DFT results

compound & case & method & remark & result \\
\hline
AlN(0001) with a mixed 3:1 NH$_{2}$:NH$_{3}$ termination, one group on every top Al atom & (dimethylamino)trimethylsilane adsorbed, 1.00 nm² slab cell, gas phase at 10 Pa & transition-state theory on rev-vdW-DF2//r2SCAN+rVV10 & not checked against measurements; the polar slab has an unscreened field & log₁₀ of the equilibrium fractional surface coverage of the undissociated molecule at 250 °C, reactions excluded -8.8 \\
amorphous Si3N4 with 4.3 NH2 and 4.3 NH per nm² & RuO4 adsorbed on a full inhibitor layer of octylphosphonic acid (bound by OctPO3H2 + NH2* → PC8H18O3* + NH3; 4.3 per nm²), less one molecule per cell,, 1.16 nm² cell, gas at 10 Pa & transition-state theory on HSE06-D3(BJ)//r2SCAN+rVV10 & not checked against measurements; one patch of a glass that a learned potential made; the reference layer relaxed to a lower form; the slab has a lower form; with estimated vibrations & log₁₀ of the equilibrium fractional surface coverage of the undissociated molecule at 250 °C, reactions excluded -8.7 \\
amorphous Ta2O5 with 4.7 OH per nm² & bis(ethylcyclopentadienyl)ruthenium adsorbed on a full inhibitor layer of bis(dimethylamino)dimethylsilane (bound by SiMe2(NMe2)2 + H* → SiC4H12N* + C2H7N; 3.1 per nm²), 1.27 nm² cell, gas at 10 Pa & transition-state theory on HSE06-D3(BJ)//r2SCAN+rVV10 & not checked against measurements; one patch of a glass that a learned potential made; the slab has a lower form; with estimated vibrations & log₁₀ of the equilibrium fractional surface coverage of the undissociated molecule at 250 °C, reactions excluded -8.9 \\
bare TiN(100) & WF6 adsorbed on a full inhibitor layer of acetylacetone (enol) (bound by Hacac → C5H7O2* + ½ H2; 3.4 per nm²), 1.78 nm² cell, gas at 10 Pa & transition-state theory on optB88-vdW//r2SCAN+rVV10 & not checked against measurements; each molecule is taken to wait as the bound ion; its electronic state is in doubt; the adsorbed precursor is ionized, so this holds only at about one per cell; with estimated vibrations & log₁₀ of the equilibrium fractional surface coverage of the undissociated molecule at 400 °C, reactions excluded -3.2 \\